Calculated properties

| crystal | space group | system | measured | theory | semilocal ionisation energy [eV] | semilocal electron affinity [eV] |
|---|---|---|---|---|---|---|
| CdTl$_2$O$_2$Cl$_4$(001) surface | C2/m | - | - | r2SCAN+rVV10 | 7.83 | 6.10 |
| defect chalcopyrite Ga$_2$HgS$_4$(102) surface | I$\bar{4}$ | - | - | r2SCAN+rVV10 | 6.72 | 4.65 |
| NaTe2O4Cl | P4/mmm | (110) surface | - | r2SCAN+rVV10 | 7.14 | 6.63 |
| chalcopyrite GaCuS$_2$(110) surface | - | - | - | r2SCAN+rVV10 | 5.36 | 4.08 |
| TiUO$_5$(100) surface | C2/c | - | - | r2SCAN+rVV10 | 8.45 | 6.31 |
| Cu$_2$Tl$_2$SiS$_4$(001) surface | Ibam | - | - | r2SCAN+rVV10 | 3.78 | 2.71 |
| CsAsO$_3$(0001) surface | R$\bar{3}$ | - | - | r2SCAN+rVV10 | 3.21 | -0.06 |
| chalcopyrite CdGeP$_2$(110) surface | I$\bar{4}$2d | - | CdGeP2 (chalcopyrite, I-42d): electron affinity 3.98 eV | r2SCAN+rVV10 | 5.36 | 4.06 |